DFT results

* Zn3Sn2Se2Te3 (space group C2/m): HISS (remark: doubtful: it relaxed to a cell whose proportions differ from the given one's by over 8%) V/N 26.4 Å3/atom
* MnFe5Al6 (space group P4/mmm): rMS-RPBEl electronic DOS in a window of about ±0.4 eV centered on the Fermi energy 0.954 states/eV per atom, electron spin polarization in an energy window around EF -64.17 %, maximum local spin moment 2.386 Bohr magnetons
* TiPbGeO₅ (space group C2/c, #15), 16 GPa: PET-OMAD-S (machine-learned potential) V/N 11.6 Å3/atom
* Pb₅S₂Se₂Te (space group C2/m, #12), -2.25% [010] uniaxial strain: HSE06 longest S–X distance (X = first-shell neighbor) 3.112 Å, mean ε_trans 0.179 %
* AuPt₂Eu₆ (space group P-31m, #162): LDA (VWN) calculated band-gap energy 0.00 eV
* CdMg₃CsAs₃ (space group Pmm2, #25): HSE06 calculated lowest direct band-gap energy E_dir 1.890 eV
* Zn₅HgSe₄Te₂ (space group P31m, #157): r2SCANh calculated lowest direct band-gap energy E_dir 1.482 eV
* SnCu₂Te₃ (space group Cc, #9): r²SCAN V/N 28.7 Å3/atom